Relaxed structures from a DFT study of an O vacancy near the interface of Al2O3 on Al0.25Ga0.75N(0001)

They can include metastable forms and reference structures, such as a clean host or a free molecule. Learned potentials proposed many of the starting structures, and made any amorphous part.

A reaction's end (Al71Ga56H6N75O78, charge +2), relaxed in r2SCAN:
286
Lattice="11.4785 0 0 -0.4415 11.47 0 -0.3357 -0.4538 23.5157" pbc="T T T"
N 3.48 0.895 0.048
N 5.572 3.193 0.029
N 7.854 5.49 0.067
N 0.783 10.074 0.056
N 0.35 1.669 0.225
N 8.734 2.401 0.188
N 2.524 3.959 0.165
N 10.967 4.772 0.198
N 6.911 8.605 0.189
N 6.529 0.174 0.33
N 4.734 6.306 0.25
N 1.745 7.066 0.301
N 10.037 7.841 0.303
N 3.948 9.342 0.271
N 9.106 10.913 0.302
Al 5.176 1.469 0.749
Ga 7.354 3.721 0.713
Ga 2.16 2.171 0.783
Ga 10.48 2.984 0.813
Ga 4.315 4.479 0.785
Ga 9.574 6.002 0.836
Ga 6.549 6.772 0.797
Ga 2.552 10.614 0.784
Ga 10.94 11.325 0.812
Al 8.283 0.713 0.894
Ga 1.247 5.244 0.858
Al 3.493 7.575 0.873
Ga 0.351 8.328 0.854
Ga 8.663 9.087 0.896
Al 5.666 9.844 0.884
N 5.166 1.392 2.682
N 2.145 2.155 2.738
N 10.513 2.956 2.746
N 7.391 3.721 2.699
N 4.311 4.484 2.742
N 2.544 10.66 2.732
N 8.239 0.672 2.767
N 1.243 5.293 2.795
N 9.61 6.006 2.778
N 6.527 6.793 2.75
N 3.396 7.556 2.754
N 0.39 8.291 2.793
N 8.723 9.081 2.812
N 5.657 9.887 2.763
N 10.941 11.356 2.752
Al 6.5 0.177 3.35
Ga 5.633 3.192 3.338
Al 3.44 0.921 3.355
Ga 0.358 1.677 3.381
Ga 8.725 2.465 3.37
Ga 2.55 3.965 3.372
Ga 10.948 4.739 3.402
Ga 7.829 5.497 3.376
Ga 4.753 6.279 3.366
Al 1.683 7.039 3.394
Ga 10.067 7.8 3.393
Ga 6.952 8.572 3.416
Ga 3.868 9.355 3.365
Ga 0.799 10.098 3.403
Ga 9.158 10.877 3.401
N 6.518 0.166 5.247
N 3.405 0.88 5.269
N 0.308 1.704 5.333
N 8.775 2.465 5.324
N 5.641 3.206 5.293
N 2.542 3.963 5.32
N 7.809 5.532 5.327
N 4.792 6.303 5.327
N 1.665 7.022 5.289
N 10.036 7.825 5.341
N 3.839 9.369 5.313
N 0.824 10.105 5.347
N 10.924 4.694 5.359
N 6.988 8.548 5.366
N 9.169 10.822 5.351
Ga 8.282 0.667 5.921
Ga 5.178 1.418 5.902
Ga 7.411 3.723 5.927
Ga 4.316 4.498 5.904
Ga 9.603 6.016 5.93
Al 6.527 6.793 5.92
Ga 3.424 7.565 5.933
Ga 0.348 8.306 5.948
Al 8.734 9.067 5.933
Ga 5.632 9.854 5.917
Al 2.55 10.611 5.925
Ga 11.389 -0.105 5.959
Ga 2.097 2.177 5.95
Al 10.496 2.944 5.951
Ga 1.219 5.244 5.96
N 6.531 6.79 7.813
N 8.756 9.071 7.83
N 2.571 10.579 7.824
N -0.053 -0.08 7.917
N 8.286 0.69 7.879
N 5.169 1.432 7.852
N 2.058 2.212 7.936
N 10.485 2.888 7.862
N 7.433 3.689 7.886
N 4.263 4.484 7.851
N 1.244 5.208 7.938
N 9.615 6.001 7.875
N 3.424 7.601 7.896
N 0.355 8.285 7.901
N 5.586 9.857 7.869
Ga 5.622 3.224 8.435
Ga 4.757 6.285 8.425
Ga 6.965 8.601 8.435
Ga 6.509 0.174 8.486
Ga 3.406 0.894 8.473
Al 0.319 1.667 8.51
Al 8.736 2.43 8.458
Al 2.562 3.962 8.481
Ga 10.902 4.703 8.497
Ga 7.842 5.511 8.473
Ga 1.673 7.019 8.541
Ga 10.066 7.776 8.516
Al 3.859 9.357 8.474
Ga 0.816 10.063 8.526
Ga 9.19 10.862 8.47
N 3.392 0.855 10.441
N 8.745 2.444 10.354
N 5.587 3.26 10.386
N 2.632 3.966 10.409
N 7.818 5.523 10.438
N 4.77 6.264 10.356
N 6.944 8.681 10.377
N 3.866 9.394 10.382
N 9.207 10.857 10.41
N 6.473 0.188 10.454
N 0.283 1.659 10.46
N 10.851 4.669 10.466
N 1.69 6.97 10.546
N 10.08 7.743 10.475
N 0.867 10.009 10.496
Ga 2.091 2.175 10.937
Ga 7.386 3.704 10.903
Ga 6.512 6.856 10.949
Ga 5.137 1.486 10.989
Al 10.432 2.906 11.004
Al 4.362 4.55 10.974
Ga 1.191 5.137 10.963
Ga 3.493 7.581 10.979
Ga 8.756 9.089 10.98
Al 5.61 9.898 10.974
Ga 8.289 0.649 11.053
Al 2.561 10.583 11.087
Ga -0.511 11.252 11.095
Ga 9.553 5.996 11.164
Ga 0.356 8.225 11.199
H 8.379 0.597 12.587
O 6.634 7.33 12.726
O 5.393 9.943 12.738
O 7.284 3.406 12.774
O 4.706 4.748 12.762
O 0.902 4.779 12.79
O 3.906 7.526 12.791
O 9.073 8.969 12.812
O 4.786 1.956 12.851
O 1.912 2.2 12.851
O 10.348 2.9 12.851
O -0.281 10.655 12.897
O 2.596 10.822 12.903
O 9.089 6.14 13.046
O 0.298 7.809 13.127
Al 0.557 3.146 13.594
Al 5.627 3.418 13.575
Al 8.166 7.677 13.558
Al 8.732 2.96 13.696
Al 5.379 8.306 13.684
Al 4.069 6.086 13.782
Al 0.885 6.241 13.827
Al 4.176 10.691 13.79
Al 3.321 2.021 13.907
Al 10.537 9.199 13.948
Al 1.43 -0.22 14.038
O 2.506 5.815 14.53
O 0.13 1.115 14.623
O 8.401 1.431 14.584
O 6.963 8.623 14.743
Al 9.441 5.786 14.785
O 4.245 9.299 14.846
O 3.957 3.363 14.884
O 5.197 6.795 14.892
O 5.258 0.468 14.976
O 2.76 0.689 15
O 9.025 4.037 15.03
O -0.258 5.539 14.969
O 9.625 7.722 14.989
Al 9.916 0.591 15.053
O 9.318 10.328 15.084
O 6.427 3.167 15.188
O 0.491 9.919 15.186
O 1.269 3.252 15.272
Al 6.835 1.199 15.484
O 7.703 5.999 15.649
Al 2.559 4.487 15.769
Al 7.846 9.715 15.855
Al 6.524 7.295 16.037
Al 3.982 0.53 16.32
Al 0.468 1.871 16.321
Al 7.62 4.274 16.257
O 7.495 -0.312 16.432
Al 3.925 8.83 16.475
O 10.191 1.328 16.605
Al 5.021 3.287 16.639
Al -0.094 4.976 16.662
H 2.573 8.041 16.73
Al 9.55 7.711 16.821
Al 0.256 10.185 16.9
O 1.529 5.386 17.027
O 7.913 8.339 16.996
O 6.272 1.743 17.101
O 3.722 4.49 17.093
O 9.953 5.998 17.064
O 5.299 7.964 17.218
O 1.159 0.46 17.336
O 3.827 1.975 17.28
O 3.707 10.509 17.296
O -0.104 3.32 17.403
O 6.211 4.456 17.378
O 10.563 9.003 17.452
O 8.731 3.864 17.663
H 2.37 10.007 17.826
Al 9.702 2.421 17.899
Al 7.125 0.537 17.988
O 1.516 9.766 18.317
Al 2.731 5.244 18.433
O 8.546 1.225 18.674
Al 9.106 5.382 18.683
Al 4.989 7.578 18.928
Al 3.529 2.332 19.033
O 2.146 3.51 19.089
Al 5.883 4.664 19.136
O 4.481 5.914 19.122
O 5.81 10.876 19.059
Al 1.444 -0.071 19.195
O 9.669 7.226 19.203
O 10.784 1.97 19.348
Al 0.345 3.41 19.345
O 10.774 4.898 19.334
O 1.64 6.54 19.291
O 3.679 8.769 19.258
Al 10.098 9.101 19.257
O 8.578 10.126 19.268
Al 4.041 10.602 19.288
O -0.662 10.838 19.295
O 3.208 0.531 19.364
Al 9.843 0.399 19.582
O 4.997 3.147 19.573
O 7.566 5.18 19.642
Al 1.949 8.267 19.579
Al 6.983 9.707 19.721
Al -0.151 6.584 19.802
O 6.41 8.092 19.776
O 0.18 8.446 20.012
O 1.565 -0.342 21.062
O 0.55 3.529 21.204
O 3.927 10.58 21.177
O 9.326 0.568 21.304
O 6.752 2 21.277
O 3.399 2.193 21.318
O 5.782 4.746 21.381
O 2.998 5.042 21.37
O 2.071 8.574 21.377
Al 5.286 2.89 21.49
O 8.988 3.772 21.471
O 10.8 6.215 21.505
O 9.94 9.175 21.503
O 7.135 9.741 21.495
Al 7.596 5.071 21.551
O 7.962 6.875 21.621
O 4.795 7.566 21.584
Al 3.13 0.395 21.655
Al 0.488 9.494 21.651
Al 8.364 2.057 21.823
Al 2.243 3.578 21.805
Al 6.584 8.023 21.759
Al 10.627 4.422 21.857
Al 4.41 5.822 21.897
Al 3.674 8.935 21.936
Al 9.59 7.429 21.989
Al 8.693 10.408 22
H 0.006 1.207 22.719
H 6.237 -0.297 22.821
H 1.41 6.594 22.796

A reaction's end (Al71Ga56H6N75O78, charge +2), relaxed in r2SCAN:
286
Lattice="11.4785 0 0 -0.4415 11.47 0 -0.3357 -0.4538 23.5157" pbc="T T T"
N 3.491 0.87 0.02
N 5.579 3.172 0.033
N 2.526 3.992 0.121
N 7.84 5.482 0.072
N 0.802 10.075 0.062
N 0.354 1.672 0.206
N 8.722 2.386 0.163
N 10.95 4.781 0.179
N 4.703 6.28 0.181
N 6.91 8.588 0.188
N 6.532 0.155 0.319
N 1.73 7.068 0.289
N 10.036 7.836 0.342
N 3.943 9.32 0.266
N 9.112 10.908 0.327
Al 5.172 1.449 0.735
Ga 2.18 2.17 0.731
Ga 7.348 3.705 0.703
Ga 10.47 2.983 0.783
Ga 4.318 4.458 0.769
Ga 1.231 5.244 0.837
Ga 9.562 5.996 0.841
Ga 6.527 6.757 0.781
Ga 2.562 10.614 0.776
Ga 10.953 11.328 0.812
Al 8.28 0.706 0.888
Al 3.483 7.561 0.853
Ga 0.352 8.341 0.866
Ga 8.656 9.085 0.911
Al 5.66 9.831 0.873
N 5.164 1.389 2.675
N 2.147 2.162 2.705
N 10.506 2.958 2.726
N 7.389 3.719 2.694
N 4.309 4.483 2.727
N 6.512 6.79 2.735
N 3.392 7.55 2.738
N 2.544 10.662 2.731
N 8.232 0.675 2.765
N 1.236 5.295 2.779
N 9.6 6.007 2.783
N 0.387 8.298 2.802
N 8.714 9.084 2.824
N 5.651 9.887 2.756
N 10.942 11.362 2.753
Al 6.494 0.178 3.345
Al 3.437 0.926 3.342
Ga 5.629 3.188 3.327
Ga 0.361 1.688 3.361
Ga 8.723 2.466 3.364
Ga 2.545 3.966 3.354
Ga 10.942 4.739 3.391
Ga 7.818 5.495 3.368
Ga 4.744 6.275 3.359
Al 1.677 7.039 3.385
Ga 10.06 7.803 3.39
Ga 6.941 8.571 3.41
Ga 3.861 9.355 3.354
Ga 0.8 10.107 3.402
Ga 9.155 10.885 3.396
N 6.511 0.176 5.247
N 3.4 0.893 5.261
N 0.307 1.718 5.321
N 8.771 2.473 5.324
N 5.636 3.211 5.288
N 2.538 3.972 5.309
N 7.799 5.539 5.322
N 4.785 6.308 5.319
N 1.657 7.031 5.282
N 10.026 7.835 5.34
N 3.83 9.381 5.306
N 0.818 10.121 5.348
N 9.162 10.836 5.35
N 10.918 4.702 5.351
N 6.978 8.557 5.362
Ga 8.274 0.676 5.924
Ga 5.17 1.428 5.905
Ga 2.093 2.187 5.945
Al 10.495 2.953 5.945
Ga 7.404 3.729 5.922
Ga 4.313 4.502 5.898
Ga 1.214 5.251 5.949
Ga 9.595 6.023 5.917
Al 6.519 6.802 5.912
Ga 3.419 7.576 5.917
Ga 0.339 8.321 5.935
Al 8.725 9.082 5.926
Ga 5.623 9.866 5.912
Al 2.544 10.628 5.923
Ga 11.381 -0.087 5.954
N 4.263 4.493 7.849
N 6.522 6.807 7.805
N 8.745 9.097 7.826
N 2.56 10.608 7.828
N -0.066 -0.052 7.916
N 8.274 0.705 7.889
N 5.159 1.45 7.865
N 2.055 2.228 7.933
N 10.486 2.902 7.861
N 7.429 3.699 7.888
N 1.24 5.224 7.934
N 9.605 6.013 7.864
N 3.42 7.62 7.876
N 0.341 8.312 7.889
N 5.575 9.879 7.866
Ga 5.621 3.237 8.449
Ga 4.746 6.301 8.411
Ga 6.953 8.621 8.426
Ga 6.495 0.191 8.503
Ga 3.398 0.921 8.497
Al 0.323 1.688 8.519
Al 8.739 2.444 8.457
Al 2.561 3.973 8.476
Ga 10.893 4.719 8.487
Ga 7.831 5.525 8.46
Ga 1.667 7.049 8.505
Ga 10.049 7.794 8.493
Al 3.848 9.377 8.462
Ga 0.798 10.093 8.518
Ga 9.185 10.886 8.48
N 4.752 6.285 10.339
N 8.767 2.461 10.357
N 5.6 3.28 10.416
N 2.633 3.989 10.405
N 7.8 5.537 10.425
N 6.929 8.705 10.365
N 3.844 9.416 10.362
N 9.206 10.892 10.431
N 6.454 0.21 10.484
N 3.379 0.894 10.485
N 0.298 1.689 10.478
N 10.846 4.696 10.467
N 1.674 7.022 10.499
N 10.053 7.765 10.451
N 0.837 10.049 10.492
Ga 7.415 3.716 10.899
Ga 1.198 5.197 10.889
Ga 6.49 6.876 10.931
Ga 5.122 1.519 11.042
Ga 2.086 2.219 11.008
Al 10.453 2.929 11.01
Al 4.358 4.577 10.978
Ga 3.477 7.605 10.964
Ga 8.738 9.117 10.965
Al 5.582 9.904 10.981
Ga -0.07 -0.172 11.142
Ga 8.276 0.674 11.06
Ga 0.329 8.264 11.13
Al 2.541 10.598 11.082
Ga 9.528 6.021 11.152
H 8.344 0.69 12.599
O 0.985 4.947 12.726
O 6.577 7.352 12.701
O 5.315 9.889 12.726
O 7.388 3.359 12.795
O 4.702 4.782 12.765
O 3.841 7.508 12.776
O 9.055 9.002 12.802
O 4.751 2.116 12.92
O 10.428 2.931 12.881
O 2.561 10.791 12.88
O 1.885 2.357 12.954
O 8.987 6.157 13.01
O -0.26 10.79 12.971
O 0.218 7.91 13.068
Al 5.754 3.506 13.502
Al 8.119 7.699 13.512
Al 0.568 3.427 13.585
Al 8.825 2.867 13.732
Al 5.309 8.285 13.684
Al 3.97 6.077 13.791
Al 0.786 6.374 13.779
Al 4.116 10.69 13.8
Al 10.57 9.255 13.883
Al 3.316 2.202 13.996
Al 1.587 -0.233 14.122
O 2.375 6.038 14.572
O 5.586 0.327 14.745
O 8.636 1.328 14.651
O 11.038 5.532 14.729
O 6.95 8.57 14.746
Al 9.259 5.781 14.773
O 5.128 6.769 14.876
O 4.176 9.277 14.861
O 3.139 0.691 14.963
O 0.435 0.984 14.951
O 3.606 3.678 14.991
O 9.481 7.705 15.038
O 8.973 3.976 15.063
O 0.734 9.788 15.124
O 9.507 10.249 15.068
Al 10.19 0.489 15.202
O 6.156 3.424 15.216
Al 7.143 0.701 15.398
O 0.974 3.526 15.373
O 7.567 5.912 15.599
Al 8.122 9.419 15.802
Al 2.357 4.78 15.865
Al 6.47 7.25 16.013
Al 4.583 0.695 16.3
Al 7.472 4.219 16.255
Al -0.306 4.738 16.349
O 7.336 10.851 16.431
Al 4.735 3.709 16.518
Al 0.556 1.903 16.57
H 2.398 8.311 16.603
Al 3.975 9.022 16.554
O 10.319 1.246 16.755
O 1.077 5.752 16.781
Al 0.928 9.274 16.762
O 6.337 1.309 16.874
O 9.801 5.751 16.933
Al 9.567 7.496 16.994
O 7.925 8.166 17.049
O 4.028 2.165 17.127
O 5.231 7.92 17.19
O 3.398 4.761 17.298
O 10.815 8.738 17.314
O 3.99 10.655 17.277
O 6.071 4.493 17.429
O -0.199 3.362 17.492
O 8.56 3.719 17.665
H 1.313 6.09 17.67
Al 7.223 0.253 17.92
O 1.56 1.241 17.878
Al 9.618 2.353 17.945
O 1.578 9.787 18.344
O 8.516 1.094 18.649
Al 9.073 5.227 18.633
Al 3.351 2.228 18.767
O 9.706 7.179 18.943
Al 5.052 7.57 18.923
Al 10.27 9.177 19.037
Al 1.548 -0.087 19.097
O 5.91 10.715 19.073
O 2.089 3.505 19.195
Al 5.906 4.571 19.214
Al 2.991 5.11 19.167
O 1.655 6.521 19.188
O 3.713 8.721 19.172
O 8.684 10.026 19.208
Al 4.094 10.568 19.219
O -0.61 10.898 19.171
O 4.626 5.926 19.311
Al 0.276 3.369 19.358
O 10.696 4.87 19.414
O 3.4 0.522 19.451
O 10.6 2.038 19.451
Al 1.95 8.341 19.525
Al 9.869 0.37 19.576
O 4.772 3.19 19.558
O 7.583 5.112 19.657
Al 7.108 9.589 19.715
Al -0.214 6.574 19.765
O 6.479 8.003 19.782
O 0.153 8.401 19.97
O 1.6 -0.377 21.009
O 3.018 5.024 21.127
O 6.725 2.006 21.212
O 0.532 3.539 21.224
O 3.975 10.502 21.168
O 9.306 0.519 21.291
O 2.069 8.534 21.336
O 3.4 2.183 21.449
O 5.787 4.681 21.374
Al 5.218 2.823 21.459
O 8.965 3.749 21.495
O 10.787 6.248 21.485
O 7.228 9.666 21.483
Al 3.181 0.363 21.567
Al 7.607 5.038 21.568
O 8.003 6.846 21.623
O 4.811 7.557 21.58
O 10.018 9.178 21.591
Al 0.491 9.497 21.646
Al 8.338 2.025 21.788
Al 2.234 3.541 21.756
Al 10.598 4.433 21.825
Al 4.438 5.809 21.826
Al 6.61 7.988 21.763
Al 3.671 8.909 21.93
Al 9.608 7.451 22.039
Al 8.741 10.382 22.027
H 0.003 1.2 22.7
H 6.231 -0.32 22.809
H 1.364 6.629 22.784

A reaction's end (Al71Ga56H6N75O78, charge +2), relaxed in r2SCAN:
286
Lattice="11.4785 0 0 -0.4415 11.47 0 -0.3357 -0.4538 23.5157" pbc="T T T"
N 3.495 0.884 0.021
N 5.582 3.175 0.028
N 2.537 3.977 0.08
N 7.856 5.483 0.071
N 0.791 10.056 0.057
N 0.356 1.664 0.206
N 8.731 2.389 0.184
N 10.957 4.768 0.199
N 4.706 6.276 0.178
N 6.914 8.588 0.181
N 3.943 9.324 0.237
N 6.536 0.16 0.317
N 1.736 7.059 0.277
N 10.039 7.825 0.335
N 9.113 10.904 0.317
Al 5.181 1.448 0.739
Ga 2.176 2.17 0.733
Ga 7.363 3.713 0.717
Ga 10.48 2.971 0.803
Ga 4.317 4.461 0.765
Ga 1.247 5.236 0.829
Ga 6.536 6.759 0.776
Al 3.488 7.566 0.84
Ga 2.559 10.606 0.763
Ga 10.953 11.317 0.806
Al 8.285 0.701 0.893
Ga 9.57 5.993 0.855
Ga 0.354 8.327 0.867
Ga 8.66 9.081 0.906
Al 5.66 9.831 0.859
N 5.175 1.391 2.671
N 2.157 2.163 2.699
N 10.519 2.955 2.736
N 7.398 3.72 2.696
N 4.317 4.482 2.717
N 6.523 6.79 2.729
N 3.402 7.552 2.725
N 5.659 9.887 2.743
N 2.553 10.662 2.716
N 10.952 11.359 2.747
N 8.243 0.673 2.766
N 1.253 5.292 2.768
N 9.613 6.005 2.789
N 0.398 8.293 2.798
N 8.725 9.082 2.817
Al 6.504 0.176 3.343
Al 3.447 0.925 3.337
Ga 5.638 3.189 3.329
Ga 3.872 9.356 3.349
Ga 0.373 1.682 3.365
Ga 8.733 2.464 3.368
Ga 2.557 3.965 3.358
Ga 10.959 4.738 3.393
Ga 7.828 5.499 3.372
Ga 4.754 6.278 3.354
Al 1.692 7.037 3.382
Ga 10.072 7.803 3.392
Ga 6.95 8.573 3.405
Ga 0.812 10.104 3.397
Ga 9.167 10.882 3.397
N 6.525 0.177 5.24
N 3.415 0.894 5.254
N 0.326 1.717 5.318
N 8.788 2.475 5.322
N 5.651 3.214 5.284
N 2.555 3.973 5.306
N 10.939 4.704 5.348
N 7.815 5.543 5.321
N 4.801 6.312 5.311
N 1.677 7.032 5.278
N 10.045 7.838 5.336
N 3.847 9.382 5.299
N 0.837 10.121 5.341
N 9.181 10.836 5.346
N 6.995 8.559 5.356
Ga 8.291 0.676 5.919
Ga 5.186 1.429 5.902
Ga 2.111 2.188 5.946
Al 10.514 2.955 5.943
Ga 7.421 3.733 5.923
Ga 4.33 4.507 5.897
Ga 9.615 6.026 5.916
Al 6.534 6.806 5.912
Ga 3.437 7.579 5.922
Ga 0.359 8.322 5.936
Al 8.743 9.082 5.926
Ga 5.639 9.866 5.912
Al 2.562 10.628 5.922
Ga -0.077 -0.088 5.955
Ga 1.234 5.254 5.953
N 4.285 4.501 7.843
N 6.541 6.813 7.802
N 8.769 9.095 7.822
N 2.585 10.61 7.824
N -0.038 -0.051 7.912
N 8.297 0.707 7.877
N 5.18 1.454 7.857
N 2.079 2.232 7.93
N 10.512 2.905 7.854
N 7.45 3.706 7.883
N 1.265 5.229 7.932
N 9.632 6.021 7.858
N 3.445 7.625 7.881
N 0.366 8.315 7.886
N 5.597 9.882 7.864
Al 8.764 2.447 8.446
Ga 5.64 3.243 8.442
Ga 4.77 6.303 8.421
Ga 6.977 8.626 8.428
Ga 6.52 0.196 8.495
Ga 3.419 0.922 8.496
Al 0.346 1.691 8.521
Al 2.585 3.979 8.478
Ga 10.917 4.725 8.487
Ga 7.858 5.537 8.454
Ga 1.69 7.054 8.515
Ga 10.079 7.798 8.502
Al 3.871 9.382 8.472
Ga 0.827 10.093 8.525
Ga 9.21 10.885 8.47
N 8.792 2.467 10.338
N 5.622 3.287 10.403
N 2.665 3.996 10.4
N 7.836 5.557 10.412
N 4.784 6.285 10.353
N 6.959 8.713 10.365
N 3.874 9.426 10.376
N 9.233 10.89 10.411
N 6.484 0.218 10.47
N 3.405 0.898 10.478
N 0.323 1.693 10.477
N 10.874 4.704 10.458
N 1.704 7.029 10.503
N 10.092 7.771 10.458
N 0.877 10.05 10.494
Ga 7.442 3.734 10.861
Ga 1.227 5.201 10.892
Ga 6.526 6.886 10.936
Ga 8.311 0.679 11.047
Ga 5.15 1.522 11.023
Ga 2.114 2.228 11.007
Al 10.474 2.94 11.002
Al 4.387 4.575 10.992
Ga 3.505 7.609 10.971
Ga 8.774 9.121 10.97
Al 5.618 9.918 10.979
Ga -0.048 -0.179 11.129
Al 2.57 10.614 11.105
Ga 9.562 6.03 11.161
Ga 0.364 8.27 11.17
H 8.402 0.659 12.579
O 7.413 3.44 12.736
O 1.026 4.936 12.716
O 6.623 7.366 12.705
O 5.369 9.926 12.73
O 4.741 4.757 12.799
O 3.884 7.515 12.782
O 9.099 9.002 12.797
O 4.782 2.097 12.899
O 1.94 2.376 12.942
O 10.43 2.972 12.855
O -0.246 10.731 12.931
O 2.595 10.849 12.916
O 9.024 6.166 13.021
O 0.291 7.895 13.1
Al 5.798 3.46 13.5
Al 8.164 7.722 13.526
Al 0.587 3.411 13.584
Al 8.823 2.95 13.707
Al 5.358 8.304 13.686
Al 4.046 6.089 13.796
Al 0.871 6.351 13.798
Al 4.162 10.676 13.803
Al 10.575 9.244 13.948
Al 3.352 2.16 14.006
Al 1.508 -0.185 14.104
O 8.493 1.416 14.572
O 2.471 5.925 14.569
O -0.357 5.477 14.719
O 6.973 8.616 14.73
O 5.358 0.441 14.844
O 0.221 1.062 14.753
Al 9.356 5.816 14.783
O 5.191 6.79 14.876
O 4.234 9.28 14.854
O 9.6 7.702 15.004
Al 9.987 0.549 15.088
O 2.896 0.776 15.054
O 6.473 3.088 15.129
O 3.813 3.547 15.102
O 9.054 4.022 15.062
O 9.381 10.294 15.054
O 0.613 9.894 15.178
Al 6.88 1.161 15.412
O 1.078 3.466 15.352
O 7.601 5.926 15.63
Al 7.928 9.655 15.834
Al 2.433 4.696 15.881
Al 6.517 7.301 16.013
Al 7.529 4.211 16.21
Al 4.289 0.647 16.384
Al 0.468 1.77 16.424
Al -0.262 4.713 16.354
O 7.14 11.117 16.372
Al 3.9 8.914 16.52
O 10.175 1.288 16.651
H 2.53 8.117 16.708
Al 4.661 3.484 16.753
O 1.149 5.662 16.775
O 9.881 5.848 16.897
Al 9.598 7.64 16.898
Al 0.55 10.045 16.928
O 6.042 1.463 17.017
O 7.937 8.284 16.981
O 5.285 7.943 17.197
O 3.708 2.062 17.347
O 3.862 10.578 17.282
O 1.165 0.395 17.404
O 6.078 4.371 17.359
O 3.405 4.677 17.376
O 10.651 8.996 17.392
O -0.108 3.265 17.46
O 8.624 3.775 17.63
H 1.359 6.128 17.604
Al 7.069 0.391 17.924
Al 9.606 2.35 17.919
O 1.539 9.721 18.44
O 8.447 1.149 18.648
Al 9.1 5.313 18.572
O 9.681 7.191 18.942
Al 5.057 7.573 18.907
Al 3.494 2.241 19.122
O 5.796 10.787 19.064
Al 1.468 -0.195 19.196
Al 5.963 4.6 19.157
Al 2.975 5.114 19.158
O 1.643 6.472 19.203
O 3.705 8.671 19.238
Al 10.148 9.134 19.157
O 8.584 10.078 19.236
Al 3.972 10.512 19.167
Al 0.257 3.368 19.349
O 2.093 3.406 19.268
O 10.714 4.871 19.325
O 4.659 5.906 19.279
O 3.217 0.487 19.422
O 10.631 1.983 19.396
O -0.683 10.841 19.395
Al 1.921 8.289 19.494
Al 9.787 0.361 19.58
O 4.928 3.183 19.586
O 7.608 5.14 19.617
Al 6.994 9.684 19.734
Al -0.224 6.553 19.756
O 6.462 8.057 19.786
O 0.116 8.346 20.004
O 1.573 -0.397 21.094
O 3.052 4.997 21.098
O 3.924 10.509 21.139
O 6.743 1.967 21.248
O 0.502 3.542 21.215
O 9.285 0.534 21.306
O 3.425 2.166 21.319
O 2.047 8.498 21.328
O 5.819 4.691 21.4
Al 5.296 2.848 21.525
O 8.963 3.744 21.486
O 10.741 6.2 21.467
O 7.156 9.716 21.505
Al 3.154 0.331 21.606
Al 7.621 5.053 21.559
O 7.981 6.853 21.612
O 4.811 7.544 21.582
O 9.952 9.148 21.557
Al 0.474 9.452 21.643
Al 2.222 3.534 21.713
Al 6.597 8.007 21.749
Al 8.349 2.024 21.818
Al 4.455 5.804 21.827
Al 10.584 4.416 21.864
Al 3.653 8.895 21.887
Al 9.589 7.427 22.035
Al 8.707 10.382 22.016
H 0 1.189 22.7
H 6.244 -0.313 22.807
H 1.371 6.632 22.772
